MACE-MPA-0 (machine-learned potential) gives TiSiO4 in F-43m a shear modulus (VRH average) of 26.73 GPa, an E$_{VRH}$ of 73.93 GPa, a stiffness matrix element C11 of 127.2 GPa, a stiffness matrix element C12 of 94.16 GPa, a stiffness matrix element C44 of 36.91 GPa and an isotropic Poisson ratio (VRH) of 0.383.
PET-MAD-S 1.6 (machine-learned potential) gives ordered In$_{0.8}$Al$_{0.2}$Sb in R3m a shear modulus (VRH average) of 22.35 GPa, an E$_{VRH}$ of 57.51 GPa, a stiffness matrix element C11 of 78.98 GPa, a stiffness matrix element C12 of 29.66 GPa, a stiffness matrix element C13 of 25.28 GPa and a stiffness matrix element C33 of 85.20 GPa.
PET-OMat-S+D3(BJ) (machine-learned potential) predicts that K$_2$NiCl$_4$ in P4/mmm has a shear modulus (VRH average) of 10.62 GPa, an E$_{VRH}$ of 26.05 GPa, a stiffness matrix element C11 of 32.96 GPa, a stiffness matrix element C12 of 5.05 GPa, a stiffness matrix element C13 of 8.74 GPa and a stiffness matrix element C33 of 31.86 GPa.
PET-OMAD-S (machine-learned potential) predicts that ordered MgS$_{0.25}$Se$_{0.25}$Te$_{0.5}$ in Cm has a shear modulus (VRH average) of 12.57 GPa, an E$_{VRH}$ of 34.19 GPa, a highest Γ-point phonon frequency of the simulation cell of 318.4 cm^-1, an energy difference ΔE with respect to the Pm arrangement having 46% dissimilar-atom pairs of -7.083 meV/atom, an isotropic Poisson ratio (VRH) of 0.360 and an isotropic aggregate V$_P$ of 4.124 km/s.
LDA predicts that InAl2P3 in I-4m2 has a shear modulus (VRH average) of 41.75 GPa, an E$_{VRH}$ of 107.3 GPa, a stiffness matrix element C11 of 148.5 GPa, a stiffness matrix element C12 of 38.22 GPa and a stiffness matrix element C13 of 64.60 GPa.
r²SCAN predicts that germanium has a shear modulus (VRH average) of 55.11 GPa, an E$_{VRH}$ of 132.1 GPa, a stiffness matrix element C11 of 127.5 GPa, a stiffness matrix element C12 of 45.75 GPa and a stiffness matrix element C44 of 67.34 GPa. Experiment gives it a shear modulus of 53.82 GPa (298 K, quasi-isotropic), a Young's modulus of 130.3 GPa (cubic, 298 K), a C11 of 129 GPa (diamond), a C12 of 48.2 GPa (single crystal, 298 K, adiabatic) and a C44 of 67.1 GPa (diamond structure).
MACE-MPA-0 (machine-learned potential) gives TiCoIrAl in Pmmm a shear modulus (VRH average) of 71.40 GPa, an E$_{VRH}$ of 192.8 GPa, an isotropic Poisson ratio (VRH) of 0.350, an isotropic aggregate V$_P$ of 5.566 km/s, a polycrystalline transverse sound velocity of 2.673 km/s and a Debye temperature (elastic) of 375.4 K.
PBE predicts that SrPbHf$_2$O$_6$ in P4/mmm has a shear modulus (VRH average) of 91.14 GPa, an E$_{VRH}$ of 230.1 GPa, a stiffness matrix element C11 of 323.9 GPa, a stiffness matrix element C12 of 80.28 GPa and a stiffness matrix element C13 of 80.20 GPa.
rigid-ion Morse (force field) predicts that rhombohedral barium metatitanate (remark: doubtful) has a shear modulus (VRH average) of 87.54 GPa, an E$_{VRH}$ of 222.7 GPa, a stiffness matrix element C11 of 227.5 GPa, a stiffness matrix element C12 of 130.5 GPa, a stiffness matrix element C44 of 129.9 GPa and an isotropic Poisson ratio (VRH) of 0.272. In the lab, BaTiO3 (P4mm) shows a shear modulus of 37 GPa (298 K), a Young's modulus of 110 GPa and a Poisson's ratio of 0.3 (ceramic, approximate value).
PET-OMat-S (machine-learned potential) gives silicon(IV) selenide in I$\bar{4}$2d (using the GeSe$_2$ cell parameters) a shear modulus (VRH average) of 11.80 GPa, an E$_{VRH}$ of 27.29 GPa, a stiffness matrix element C11 of 28.71 GPa, a stiffness matrix element C12 of -3.95 GPa, a stiffness matrix element C13 of 11.78 GPa and a stiffness matrix element C33 of 29.99 GPa.
PET-OMat-S (machine-learned potential) predicts that MnFe$_2$CoNi$_8$ in Pmm2 has a shear modulus (VRH average) of 91.68 GPa and an E$_{VRH}$ of 233.2 GPa.
PET-OMAD-S (machine-learned potential) predicts that ordered In$_{0.625}$Ga$_{0.375}$Te in C2 has a shear modulus (VRH average) of 15.56 GPa, an E$_{VRH}$ of 38.40 GPa, an isotropic Poisson ratio (VRH) of 0.234, an isotropic aggregate V$_P$ of 2.651 km/s, a polycrystalline transverse sound velocity of 1.562 km/s and a Debye temperature (elastic) of 167.0 K.
PET-OMAD-S (machine-learned potential) gives Al4HfZrC5 in R3m a shear modulus (VRH average) of 125.7 GPa, an E$_{VRH}$ of 307.8 GPa, a stiffness matrix element C11 of 364.8 GPa, a stiffness matrix element C12 of 128.0 GPa, a stiffness matrix element C13 of 85.22 GPa and a stiffness matrix element C33 of 354.6 GPa.
MACE-MPA-0 (machine-learned potential) predicts that TlSbS3 in Pnma has a shear modulus (VRH average) of 8.60 GPa, an E$_{VRH}$ of 22.32 GPa, an isotropic Poisson ratio (VRH) of 0.297, an isotropic aggregate V$_P$ of 2.323 km/s, a polycrystalline transverse sound velocity of 1.249 km/s and a Debye temperature (elastic) of 141.2 K.
SevenNet-l3i5 (machine-learned potential) gives GeSi11 in P3m1 a shear modulus (VRH average) of 44.50 GPa, an E$_{VRH}$ of 113.9 GPa, a stiffness matrix element C11 of 153.0 GPa, a stiffness matrix element C12 of 59.04 GPa, a stiffness matrix element C13 of 45.94 GPa and a stiffness matrix element C33 of 169.8 GPa.
EAM (force field) gives Fe$_2$Co$_3$Ni$_3$ in P4mm a shear modulus (VRH average) of 60.31 GPa, an E$_{VRH}$ of 160.7 GPa, a stiffness matrix element C11 of 193.3 GPa, a stiffness matrix element C12 of 143.4 GPa, a stiffness matrix element C13 of 143.0 GPa and a stiffness matrix element C33 of 192.6 GPa.
EAM (force field) gives Fe$_3$CoPt$_3$ in Cm a shear modulus (VRH average) of 35.21 GPa, an E$_{VRH}$ of 98.24 GPa, an isotropic Poisson ratio (VRH) of 0.395, an isotropic aggregate V$_P$ of 3.621 km/s, a polycrystalline transverse sound velocity of 1.508 km/s and a Debye temperature (elastic) of 219.2 K.
r²SCAN gives zincblende cadmium monoxide a shear modulus (VRH average) of 15.63 GPa, an E$_{VRH}$ of 44.72 GPa, an E − E$_{rocksalt}$ of 93.92 meV/atom, an isotropic Poisson ratio (VRH) of 0.431, an isotropic aggregate V$_P$ of 4.463 km/s and a polycrystalline transverse sound velocity of 1.556 km/s.
MACE-MPA-0 (machine-learned potential) gives Ga$_2$AlP$_2$N in P3m1 a shear modulus (VRH average) of 48.17 GPa, an E$_{VRH}$ of 124.3 GPa, a stiffness matrix element C11 of 158.8 GPa, a stiffness matrix element C12 of 58.87 GPa, a stiffness matrix element C13 of 63.17 GPa and a stiffness matrix element C33 of 210.7 GPa.
PET-OMat-S (machine-learned potential) predicts that Fe$_3$CoB$_4$ in Pm has a shear modulus (VRH average) of 143.9 GPa and an E$_{VRH}$ of 365.0 GPa.
PET-MAD-S 1.6 (machine-learned potential) gives niobium monoarsenide in I4$_1$md (using the NbP cell parameters) a shear modulus (VRH average) of 112.5 GPa, an E$_{VRH}$ of 290.0 GPa, a stiffness matrix element C11 of 366.9 GPa, a stiffness matrix element C12 of 218.6 GPa, a stiffness matrix element C13 of 167.7 GPa and a stiffness matrix element C33 of 272.0 GPa.
PBE gives BaSr$_2$MgGe$_2$O$_8$ in P$\bar{3}$m1 a shear modulus (VRH average) of 51.18 GPa, an E$_{VRH}$ of 128.7 GPa, a stiffness matrix element C11 of 149.0 GPa, a stiffness matrix element C12 of 55.89 GPa and a stiffness matrix element C13 of 40.35 GPa.
PET-OMat-S+D3(BJ) (machine-learned potential) gives Hf$_3$Ge$_3$Si$_6$N$_{16}$ in P1 a shear modulus (VRH average) of 74.53 GPa, an E$_{VRH}$ of 193.1 GPa, an isotropic Poisson ratio (VRH) of 0.295, an isotropic aggregate V$_P$ of 6.816 km/s, a polycrystalline transverse sound velocity of 3.673 km/s and a Debye temperature (elastic) of 528.8 K.
PET-OMat-S (machine-learned potential) predicts that AgIn$_4$AuSn$_4$ in C2 has a shear modulus (VRH average) of 9.10 GPa, an E$_{VRH}$ of 25.59 GPa, an isotropic Poisson ratio (VRH) of 0.407, an isotropic aggregate V$_P$ of 2.708 km/s, a polycrystalline transverse sound velocity of 1.074 km/s and a Debye temperature (elastic) of 122.2 K.
PET-OMat-S (machine-learned potential) predicts that PbSi$_5$N$_8$ in R$\bar{3}$m (using the GeSi$_5$N$_8$ cell parameters) has a shear modulus (VRH average) of 212.1 GPa, an E$_{VRH}$ of 530.5 GPa, a stiffness matrix element C11 of 643.9 GPa, a stiffness matrix element C12 of 196.9 GPa, a stiffness matrix element C13 of 195.6 GPa and a stiffness matrix element C33 of 728.8 GPa.
GFN1-xTB (tight binding) gives CuPt-ordered GaAlAs2 in R3m a shear modulus (VRH average) of 22.71 GPa, an E$_{VRH}$ of 59.32 GPa, a stiffness matrix element C11 of 74.11 GPa, a stiffness matrix element C12 of 31.12 GPa, a stiffness matrix element C13 of 32.63 GPa and a stiffness matrix element C33 of 132.2 GPa.
PET-OMat-S+D3(BJ) (machine-learned potential) gives InGa$_5$As$_3$Sb$_3$ in P3m1 a shear modulus (VRH average) of 29.81 GPa, an E$_{VRH}$ of 75.69 GPa, a stiffness matrix element C11 of 96.33 GPa, a stiffness matrix element C12 of 39.86 GPa, a stiffness matrix element C13 of 24.73 GPa and a stiffness matrix element C33 of 122.3 GPa.
Stillinger-Weber (force field) gives ordered HgSe$_{0.5}$Te$_{0.5}$ in P3m1 a shear modulus (VRH average) of 16.06 GPa, an E$_{VRH}$ of 43.20 GPa, a stiffness matrix element C11 of 68.76 GPa, a stiffness matrix element C12 of 36.79 GPa, a stiffness matrix element C13 of 33.31 GPa and a stiffness matrix element C33 of 72.69 GPa.
Stillinger-Weber (force field) predicts that ordered Hg$_{0.2}$Zn$_{0.8}$S in R3m has a shear modulus (VRH average) of 23.87 GPa, an E$_{VRH}$ of 65.12 GPa, a stiffness matrix element C11 of 111.8 GPa, a stiffness matrix element C12 of 61.08 GPa, a stiffness matrix element C13 of 63.25 GPa and a stiffness matrix element C33 of 122.0 GPa.
PET-OMAD-S (machine-learned potential) predicts that LaHfPt$_2$ in Amm2 has a shear modulus (VRH average) of 31.07 GPa, an E$_{VRH}$ of 84.56 GPa, an isotropic Poisson ratio (VRH) of 0.361, an isotropic aggregate V$_P$ of 3.212 km/s, a polycrystalline transverse sound velocity of 1.499 km/s and a Debye temperature (elastic) of 181.5 K.
PET-OMat-S (machine-learned potential) predicts that Cd$_6$S$_4$SeTe in P3m1 has a shear modulus (VRH average) of 15.99 GPa, an E$_{VRH}$ of 43.13 GPa, a stiffness matrix element C11 of 69.66 GPa, a stiffness matrix element C12 of 38.81 GPa, a stiffness matrix element C13 of 32.53 GPa and a stiffness matrix element C33 of 80.69 GPa.
PET-OMat-S (machine-learned potential) gives Ni$_3$Cu$_3$Al$_2$ in Pmm2 a shear modulus (VRH average) of 57.72 GPa, an E$_{VRH}$ of 154.5 GPa, an isotropic Poisson ratio (VRH) of 0.338, an isotropic aggregate V$_P$ of 5.645 km/s, a polycrystalline transverse sound velocity of 2.791 km/s and a Debye temperature (elastic) of 409.9 K.